SrAg6Sn2 (P4/mmm), neutral Sr vacancy, 36-atom cell, from the pure elements by DFT-PBEsol (remark: doubtful) -> E_f 3.29 eV
Ga6P3As2Sb (Pm), neutral Ga vacancy (site 3 of 6), 24-atom cell, from the pure elements by BEEF-vdW (remark: doubtful: it includes the strain energy of another functional's geometry) -> E_f 2.23 eV
TiNb2Mo4Al (R-3m), neutral Al-on-Mo antisite (14-fold site), 32-atom cell, from the pure elements by DFT-PBEsol -> E_f -0.46 eV
Ba₄Ga (I4/m), point defect V_Ba⁰, 25-site supercell, μ_Ga at the Ga-rich limit by DFT-PBEsol -> E_f 0.97 eV
Ga₃P₂As (P3m1), point defect As_Ga⁰ (site 4 of 6), vs. pure elements, 48 atoms/cell by rSCAN (remark: doubtful: it includes the strain energy of another functional's geometry) -> E_f 2.56 eV
SrMgCu₁₀ (Pmmm), point defect V_Cu⁰ (site 3 of 5), vs. pure elements, 24 atoms/cell by r2SCAN+SOC (remark: doubtful: it includes the strain energy of another functional's geometry) -> E_f 0.94 eV
ScRu₆P₄ (P6̄m2), point defect V_P⁰ (6-fold site), vs. pure elements, 33 atoms/cell by DFT (r2SCAN) -> E_f 4.59 eV
MnBiS₂Br (C2/m), point defect V_S⁰ (4-fold site), vs. pure elements, 30 atoms/cell by PET-OMat-S (machine-learned potential) (remark: not the ground state) -> E_f 1.92 eV
LaNb₂Al₄ (I4/mmm), point defect V_La⁰, vs. pure elements, 28 atoms/cell by hybrid DFT (HSE06) (remark: doubtful: it includes the strain energy of another functional's geometry) -> E_f 3.18 eV
Y₅CN₄ (R3̄m), point defect V_Y⁰ (site 1 of 3), vs. pure elements, 30 atoms/cell by PET-OMat-S (machine-learned potential) -> E_f 7.74 eV
Zr₅Ti₃N₄ (Pmm2), point defect V_N⁰ (site 3 of 4), vs. pure elements, 36 atoms/cell by DFT (r2SCAN) -> E_f 4.47 eV
MoSSe (Pmma), point defect V_Se⁰, vs. pure elements, 24 atoms/cell by r2SCAN+D3(BJ) -> E_f 3.16 eV
V₃C₂Si (P6₃/mmc), point defect Vac_V⁰ (6-fold site), vs. pure elements, 48 atoms/cell by DFT (r2SCAN) -> E_f 4.62 eV
NbTi₂Mo₂S₁₀ (Cm), point defect V_Ti⁰ (site 2 of 2), vs. pure elements, 30 atoms/cell by vdW-DF-cx (remark: doubtful: it includes the strain energy of another functional's geometry) -> E_f 5.88 eV
Rb₂PdF₂Cl₂ (Pmm2), point defect V_Cl⁰, vs. pure elements, 28 atoms/cell by DFT (LDA) (remark: doubtful: it includes the strain energy of another functional's geometry) -> E_f 3.03 eV
Pt₃Pd₁₃ (Amm2), point defect V_Pd⁰ (site 6 of 7), 32-site supercell, μ_Pt at the Pt-rich limit by PET-OMat-S (machine-learned potential) -> E_f 1.01 eV